First-principles data

HSEsol, of the electrons alone, at long wavelengths gives indium(I) tetraiodoindate(III) (Pnna) a refractive index (RI) of 2.190 and a birefringence Δn of 0.106.
HSE predicts that LiAlTiO<sub>4</sub> (Imma) (temperature: 300) has a κ<sub>ph</sub> at 300 K along the most thermally conductive direction, from the BTE at the HSE06 level of 9.42 W/m-K, an average isotopically pure lattice thermal conductivity at 300 K (BTE, HSE06) of 6.21 W/m-K, a fraction of the scattering of heat-carrying phonons arising from four-phonon (4ph) processes in an HSE06 Boltzmann transport calculation at 300 K of 19.1 %, a phonon mean-free-path at a normalised accumulated thermal conductivity of 0.5 at 300 K (Peierls–Boltzmann equation, HSE06) of 8.1 nm, a lattice contribution to the a-axis thermal conductivity at 300 K (HSE06 + BTE) of 4.86 W/m-K and a lattice thermal conductivity along the b axis at 300 K from the Boltzmann transport equation with HSE06 of 9.42 W/m-K.
r²SCAN gives hafnium vanadate(100) (Pa-3) a surface energy σ of 0.6 J m-2.
r²SCAN gives CsY(SeO<sub>3</sub>)<sub>2</sub> (Pa-3) an incompressibility of 37 GPa.
r2SCAN+rVV10 gives Ti2ON2 (P1) a maximum acousto-optic figure of merit M<sub>2</sub> for longitudinal waves of 0.70 10⁻¹⁵ s³/kg, a max. Brillouin FOM (n⁷p²/ρv) of 208 10⁻⁹ m² s/kg, a pressure dependence of the mean index of refraction d⟨n⟩/dP of 0.46 10⁻³ per GPa and a maximum stress-optic coefficient of 7.70 per TPa.
r²SCAN predicts that C40 niobium disilicide(10-11) has a surface energy σ of 1.9 J m-2.
r²SCAN predicts that TiCo3Ga2 (P-3m1) has a theoretical density of 8.33 g/cm3, a signed distance to the hull of all other phases (positive above) of 8 meV/atom, a cohesive energy of 4.48 eV per atom and a density of states at the Fermi energy of 0.25 per eV per atom.
r²SCAN gives Sc<sub>3</sub>VC<sub>4</sub> (Immm) a net spin moment of 0.0 μB/atom.
HSEsol predicts that MgIn<sub>2</sub>SnSb<sub>4</sub> (I-42m) has a calculated bandgap energy of 0.8 eV.
Boltzmann equation in r2SCAN+U, with La's mass set to 300 predicts that LaCu3Cr4O12 (Im-3) (temperature: 300, mass of: La, mass: 300.0) has a mean phonon Γ/ω at 300 K (r2SCAN+U BTE, atomic mass of one species altered) of 0.60 % and a four-phonon scattering fraction for heat-carrying phonons at 300 K (BTE, r2SCAN+U, one element's mass changed) of 2.1 %.
r2SCAN+rVV10 predicts that Mg<sub>2</sub>TaN<sub>3</sub> (Cmc2<sub>1</sub>) has a theoretical density of 5.75 g/cm3, a signed distance to the hull of all other phases (positive above) of 81 meV/atom and a cohesive energy of 5.69 eV per atom.
isotropic Eliashberg theory in r2SCAN gives r-TiAl<sub>2</sub> a superconducting transition temperature from isotropic Eliashberg theory of 0.0 K.
r2SCAN+rVV10 gives PbZrO<sub>4</sub>(010) (P2/c) a surface energy σ of 1.2 J m-2.
r²SCAN gives Zr<sub>3</sub>SnO<sub>8</sub> (P-43m) a net spin moment of 0.0 μB/atom.
isotropic Eliashberg theory in r2SCAN gives Y<sub>3</sub>PdAl<sub>3</sub>Ge<sub>2</sub> (P-62m) a superconducting transition temperature from isotropic Eliashberg theory of 0.8 K.
a photodiode's simulation (drift-diffusion, with HSE06's gap and carriers and r2SCAN+rVV10's spectrum) gives silicon monoselenide (Cmc2<sub>1</sub>) a photodetector bandwidth of 12.60 GHz, a bandwidth-efficiency product (BEP) of 11.79 GHz, a photocurrent density at saturation of 3231.9 A/cm² and a QE (λ = 940 nm) of 94 %.